formula; symmetry; case; functional; remark; result
Hf3Pb; Cmcm; -; DFT (r2SCAN); without LO-TO splitting; top zone-centre optical mode 148 1/cm
tetragonal WPt₈; I4/mmm; -; r²SCAN+SOC; -; atomic volume 15.3 A^3/atom
monoclinic Mg₃Zn₃SSe₂Te₃; Pm; -; r²SCAN-L; doubtful: it includes the strain energy of another functional's geometry; ΔH_mix relative to Zn₆SSe₂Te₃ (Pm) and Mg₆SSe₂Te₃ (Pm) 12.34 meV/atom
B2 RhIn; -; -; hybrid DFT (HSE06); -; calculated bandgap energy 0.00 eV
triclinic YPSe₄; P1̄; 0.5 GPa; DFT-LDA; -; atomic volume 24.6 A^3/atom
monoclinic Li₂ZnThTe₄; P2/m; -; CAM-B3LYP; -; calculated bandgap energy 3.62 eV
monoclinic Sr₂PbO₄; P2₁/m; 4 GPa; DFT (r2SCAN); without LO-TO splitting; top zone-centre optical mode 668 1/cm
tetragonal Tl₂HgSiSe₄; I4̄2m; strained +2.4% in shear between [110] and [001]; DFT (PBEsol); -; lowest zone-centre optic mode frequency (negative when imaginary) 23.83 1/cm
orthorhombic K₂MgTe₂; Ibam; -; CAM-B3LYP; -; calculated Eg^dir 5.837 eV
monoclinic Mg₂CdZnO₄; Cm; -; DFT (PBEsol); -; "lowest zone-centre optic mode frequency (negative when imaginary) 71.79 1/cm; relative permittivity εr (electronic contribution, averaged over directions) 4.148; n∞ (orientational average) 2.037"
monoclinic BeMg₃SeTeS₂; Cm; uniaxial [010] strain of +0.8%; DFT (PBEsol); -; "strain-induced change in total energy 0.248 meV/atom; uniaxial stress (+ tensile, − compressive) 0.425 GPa"
tetragonal NbRuAl₂; P4/mmm; -; MACE-MPA-0 (machine-learned potential); without LO-TO splitting; top zone-centre optical mode 348 1/cm
CsNa2InCl6; R3; -; PET-OMAD-S (machine-learned potential); -; atomic volume 28.5 A^3/atom
tetragonal SrCeHg₂; P4/mmm; -; DFT (r2SCAN); -; magnetization M 0.30 μB per atom
Hf2TiS5Se; Cm; -; r²SCAN+rVV10; -; lowest zone-centre optic mode frequency (negative when imaginary) 51.81 1/cm
tetragonal WPt₃Zn₂; P4/mmm; -; AM05; -; density of states N(E) averaged over approximately EF ± 0.2 eV 0.401 states/eV per atom
tetragonal Pt₂CuAl; P4/mmm; -; DFT (PBEsol); -; lowest zone-centre optic mode frequency (negative when imaginary) 98.25 1/cm
hexagonal TiTa₃N₄; P6̄m2; -; hybrid DFT (HSE06); -; density of states N(E) averaged over approximately EF ± 0.2 eV 0.314 states/eV per atom
triclinic LiAgHgSiSe₃Te; P1; -; optB88-vdW; -; atomic volume 27.1 A^3/atom
Ta4GeSi7; Pmm2; on the lattice of W4GeSi7; DFT (r2SCAN); -; density of states N(E) averaged over approximately EF ± 0.4 eV 0.255 states/eV per atom
trigonal Ba₂SrZn₂; P3̄m1; -; DFT (r2SCAN); -; atomic volume 38.2 A^3/atom
tetragonal KTlS₂; I4/mcm; -; optB88-vdW; -; E_f -0.78 eV per atom
AlVO4; Cmcm; -; DFT (r2SCAN); -; atomic volume 10.8 A^3/atom
CaSiTeO6; P312; -; optPBE-vdW; without LO-TO splitting; top zone-centre optical mode 709 1/cm
rhombohedral GeSb₂S₂Te₂; R3m; -; DFT-LDA; -; lowest zone-centre optic mode frequency (negative when imaginary) 39.38 1/cm
rhombohedral CdGaAsS; R3m; -; rSCAN; doubtful: it includes the strain energy of another functional's geometry; E_f -0.63 eV per atom
Cd5HgS4Te2; P1; -; DFT (r2SCAN); -; conduction-band effective mass 0.10 mₑ
tetragonal Cd₂SnSiP₄; I4̄; (110) in-plane biaxial strain of +1.2%; hybrid DFT (HSE06); -; calculated bandgap energy 1.87 eV
Na2RuBr6; Fm-3m; -; DFT (r2SCAN); -; "ρ 3.973 g/cm^3; mean nearest-neighbour distance 2.726 angstrom; lattice parameter a 10.16 angstrom; average nearest-neighbor distance at the 12-coordinate Na site 3.591 angstrom"
cubic CaSiO₃ perovskite; Pm3̄m; (110) in-plane biaxial strain of +1.5%; CHGNet 0.3.0+D3(BJ) (machine-learned potential); without LO-TO splitting; top zone-centre optical mode 639 1/cm
tetragonal MgScNO; P4/mmm; 2.5 GPa; DFT (PBEsol); -; calculated bandgap energy 0.73 eV
hexagonal AlNiP; P6̄m2; -; hybrid DFT (HSE06); -; "density of states N(E) averaged over approximately EF ± 0.2 eV 0.278 states/eV per atom; Fermi velocity averaged over the Fermi surface 10.23 10⁵ m/s"